First-principles data

monoclinic CdSnF4 (cadmium tin fluoride) (C2/c) by DFT-PBEsol -> incompressibility 45 GPa
tetragonal Li31MnO8SeCl15 (P4mm) by DFT-r2SCAN -> incompressibility 43 GPa
monoclinic PtCuSi2 (platinum copper silicide) (P2_1/m) by DFT-r2SCAN -> incompressibility 154 GPa
orthorhombic CaMgMnO4 (calcium magnesium manganese oxide) (Pmc2_1) by r2SCAN+U -> incompressibility 166 GPa
monoclinic GeV2MoO10 (P2_1) by r2SCAN+U -> incompressibility 56 GPa
cubic Ba2FeTaO6 (barium iron tantalum oxide) (Fm-3m) by r2SCAN+U -> incompressibility 168 GPa
SrAu2Zn9 (I41/amd) by DFT-r2SCAN -> incompressibility 90 GPa
orthorhombic Ba3SnS (barium tin sulfide) (Pnma) by r2SCAN+rVV10 -> incompressibility 30 GPa
orthorhombic Ta2W2C3N (Cmm2) by DFT-r2SCAN -> incompressibility 364 GPa
monoclinic NaTi2Cl6 (sodium titanium chloride) (C2/m) by r2SCAN+U -> incompressibility 26 GPa
orthorhombic Mg5N3 (magnesium nitride) (Cmcm) by r2SCAN+rVV10 -> incompressibility 98 GPa
monoclinic Ti3GeSi5 (C2) by DFT-r2SCAN -> incompressibility 146 GPa
SrNdScGeO6 (Pc) by DFT-r2SCAN -> incompressibility 180 GPa
trigonal AcHf2N3 (actinium hafnium nitride) (P-3m1) by DFT-PBEsol -> incompressibility 200 GPa
orthorhombic HfS2 (hafnium sulfide) (Pnma) by r2SCAN+rVV10 -> incompressibility 43 GPa; vs measured: HfS2 (P-3m1): bulk modulus 31.9 GPa
Sr2Si5N8 (Pmn21) by r2SCAN+rVV10 -> incompressibility 171 GPa
antiperovskite Ni3InN by DFT-r2SCAN -> incompressibility 203 GPa
Sr7Si21N32 (Pm) by DFT-r2SCAN -> incompressibility 167 GPa
trigonal Ti29N30 (titanium nitride) (P3m1) by DFT-r2SCAN -> incompressibility 293 GPa
tetragonal ordered Sn0.25Ge0.75 (P-4m2) by DFT-r2SCAN -> incompressibility 61 GPa
orthorhombic PrScO3 by DFT-r2SCAN -> incompressibility 172 GPa
hexagonal KThPt4 intermetallic (P6/mmm) by DFT-r2SCAN -> incompressibility 69 GPa
trigonal HfSi2N4 (P-3m1) by DFT-r2SCAN -> incompressibility 101 GPa
tetragonal CrTiN2 (chromium titanium nitride) (I4_1/amd) by DFT-r2SCAN -> incompressibility 276 GPa
triclinic Mn13(As6O12)2(OH)14 (P-1) by r2SCAN+U+rVV10 -> incompressibility 21 GPa
chalcopyrite CuAlTe2 by DFT-r2SCAN -> incompressibility 56 GPa
CaYZn4 (Imm2) by DFT-r2SCAN -> incompressibility 59 GPa
Zr3Ni2CuSn3 (Imm2) by r2SCAN+rVV10 -> incompressibility 130 GPa
VWO5 (P4/n) by r2SCAN+U+rVV10 -> incompressibility 36 GPa
orthorhombic PtAg2 intermetallic (Immm) by r2SCAN+rVV10 -> incompressibility 159 GPa
hexagonal LaNi2Zn3 intermetallic (P6/mmm) by DFT-r2SCAN -> incompressibility 106 GPa
orthorhombic BiO(IO3) (Pca2_1) by r2SCAN+D4 -> incompressibility 62 GPa